Computed values

amorphous GaZnO_x (Ga/Zn = 1/2), O atom (bonded to 2 Ga and 2 Zn; 3.75 Å from the defect) at an O vacancy (charge +2; the missing O was bonded to 4 Zn; nearest metals Zn at 2.4 Å, Zn at 2.5 Å, Zn at 2.7 Å, Zn at 2.8 Å and Zn at 3.2 Å) by HSE06 on r²SCAN geometries (remark: such values missed their lab check; a learned potential made the glass) → quadrupole coupling C_Q of ¹⁷O 3.78 MHz
clean monoclinic ZrO2(-111), ordered monolayer of the thiol C6HF5S (R-SH → RS* + H*, R = pentafluorophenyl, H* on a surface anion), coverage 3.38 molecules nm⁻², 3 per surface cell by rev-vdW-DF2 (remark: not checked against measurements) → reaction energy per molecule (from the uncoated surface and the gas, negative if favourable) -1.53 eV, reaction energy per area (from the uncoated surface and the gas, negative if favourable) -5.2 eV/nm²
gaseous LaCl2(OMe), name: dichloro(methoxo)lanthanum by binary-encounter-Bethe (BEB) theory on G0W0 levels//ωB97X-D3(BJ) (remark: not checked against measurements) → electron-impact ionization rate coefficient (Maxwellian electrons, kT = 2 eV) 4.8e-16 m³/s, electron-impact ionization rate coefficient (Maxwellian electrons, kT = 3 eV) 4.1e-15 m³/s, electron-impact ionization rate coefficient (Maxwellian electrons, kT = 5 eV) 2.6e-14 m³/s, electron-impact ionization rate coefficient (Maxwellian electrons, kT = 10 eV) 1.3e-13 m³/s
monoclinic P21/c ZrO2 co-doped with Ba (6.25%) and Ta (12.5%) on the cation sublattice, unstressed, disorder represented by a single Zr26Ta4Ba2O64 quasirandom cell by DFT-PBEsol (remark: not checked against measurements) → energy relative to the polar Pca21 phase -55.0 meV per formula unit
the reaction MoH2Cp2* + O* → MoH2(Cp)* + cyclo[CH(O)CHCHCHCH]* on Mo(110) by harmonic transition-state theory on r²SCAN+rVV10//rev-vdW-DF2 (remark: the same calculation in rev-vdW-DF2 missed its lab check on barriers; an adsorbate's ring lies on the surface, and has nearly left its metal) → log10 of the forward rate constant in s⁻¹ (200 °C, per site at unit coverages) -15.8, log10 of the forward rate constant in s⁻¹ (300 °C, per site at unit coverages) -10.7, log10 of the forward rate constant in s⁻¹ (400 °C, per site at unit coverages) -7.2
amorphous In-Zn oxide (In:Zn = 1:1), O atom (bonded to 2 In and 2 Zn; 3.40 Å from the defect) at an O vacancy (charge 0; the missing O was bonded to 1 In and 3 Zn; nearest metals In at 1.5 Å, Zn at 1.9 Å, Zn at 2.2 Å, Zn at 2.9 Å and Zn at 3.3 Å) by LAK on r²SCAN geometries (remark: such values missed their lab check; a learned potential made the glass) → quadrupole coupling C_Q of ¹⁷O 2.23 MHz
amorphous InZnO_x (In/Zn = 1/5), Zn atom (neighbours O at 1.85, 1.88 and 1.89 Å; nearest metal Zn at 2.88 Å; 2.35 Å from the defect) at an O vacancy (charge +2; the missing O was bonded to 1 In and 2 Zn; nearest metals In at 2.1 Å, Zn at 2.3 Å, Zn at 2.4 Å, Zn at 3.1 Å and Zn at 3.1 Å) by r²SCAN ΔSCF (remark: not checked against measurements; a learned potential made the glass; without the cell's charged background, about 0.2 eV higher per unit of positive charge) → core-level Zn 2p binding-energy shift (relative to its element's mean in the defect-free film) 0.44 eV
the gas-phase protolysis RuCl2(CO)3 + CH3OH → Ru(CH3O)Cl(CO)3 + HCl by PW6B95-D3(BJ)//ωB97X-D3(BJ) (remark: the same calculation in ωB97M-V missed its lab check on transition metals' reaction enthalpies) → reaction enthalpy at 298 K 55.3 kJ/mol
Pbca-phase Hf0.5Zr0.5O2:La (La on 6.25% of cation sites) with compensating vacancies on 1.56% and further uncompensated vacancies on 3.12% of O sites, unstressed, disorder represented by a single Hf15Zr15La2O61 quasirandom cell by r²SCAN+rVV10 → effective coordination number of La 6.1, mean bond length of La 2.416 Å, effective coordination number of Hf 6.5, mean bond length of Hf 2.130 Å, effective coordination number of Zr 6.5, mean bond length of Zr 2.145 Å
ligand-exchange pathway from RuF5 + SiCl4 to RuClF4 + SiCl3F in the gas phase by transition-state theory with Eckart tunneling on ωB97M-V//ωB97X-D3(BJ) (remark: not checked against measurements; overstated, as the saddle lies below the reactants) → log10 of the reaction probability per collision (100 °C, high-pressure limit) -1.2, log10 of the reaction probability per collision (200 °C, high-pressure limit) -2.1, log10 of the reaction probability per collision (300 °C, high-pressure limit) -2.7, log10 of the reaction probability per collision (400 °C, high-pressure limit) -3.1
amorphous GaZnO_x (Ga/Zn = 5/1), O atom (bonded to 3 Ga; 3.33 Å from the defect) at interstitial H (charge +1; as a hydroxyl; nearest metals Ga at 2.4 Å, Zn at 2.5 Å, Zn at 2.5 Å, Ga at 2.6 Å and Ga at 2.8 Å) by DFT-r2SCAN (remark: such values missed their lab check; a learned potential made the glass) → quadrupole coupling C_Q of ¹⁷O 6.18 MHz, field-gradient asymmetry η 0.51
H_i in a-In-Ta-O (In:Ta = 5:1), EF − E_CBM = 0, Δμ = 0 with respect to ½H2 by DFT-r2SCAN (remark: a learned potential made the glass; not checked against measurements; single trapped electrons weren't searched, and may be lower in hybrids; some of its traps are shallow in r2SCAN, and may ionise in a larger cell) → standard deviation over sites of the formation energy (charge -1) 0.52 eV
α-cristobalite SiO2(101) surface with 2.4 trimethylsiloxy and 2.4 OH groups per nm², band of the bend of OH bonded to Si (mixed with the rock of CH3 bonded to Si; 2 modes per cell) at the reacting site before the step O-H* + HfCl4 → O-HfCl3* + HCl, A_cell = 1.6 nm² by DFT-PBEsol (remark: not checked against measurements; one of several forms of this termination; rough, from few k-points) → infrared intensity (per cell, summed over both in-plane directions) 66 km/mol
cleavage of the Al–O bond by HF in water for the AlF2(H2O)-OAl(OH)2(H2O) cluster model of Al2O3, 3 extra explicit H2O, [etchant] = 1 M, incoming ligand coordinates to the metal first by ωB97M-V/SMD//B3LYP-D4 (remark: this method missed its lab check; includes the metal's uptake of water; the metal may hold too few waters; forms with a further bridge, which can be much lower, were left out) → electronic energy of the reactant complex relative to the separated reactants -108.4 kJ/mol, electronic energy of the first transition state relative to the separated reactants (Al-F forms) -82.1 kJ/mol, electronic energy of the intermediate relative to the separated reactants (with the bond whole and a new group other than water on the metal) -144.5 kJ/mol, electronic energy of the second transition state relative to the separated reactants (Al-O breaks) -96.1 kJ/mol, electronic energy of the product complex relative to the separated reactants -123.7 kJ/mol
wurtzite AlN, S–C defect pair (SN–CN), charge +1, spin 1/2, about Cs symmetry, nucleus: Al with 2 N at 1.84 Å, 1 C at 1.94 Å and 1 S at 2.30 Å, 1.94 Å from the atom with the most spin by PBEsol on HSE06 geometries (remark: the isotropic part lacks core polarization) → isotropic ²⁷Al hyperfine coupling a 34.1 MHz, axial ²⁷Al hyperfine coupling b (A∥ = a + 2b) 7.97 MHz
Ga7AlAs8 (F-43m), P on the Al site (PAl), chemically ordered alloy by DFT-HSE06 → emission width at 300 K (electron capture at charge +2) 0.25 eV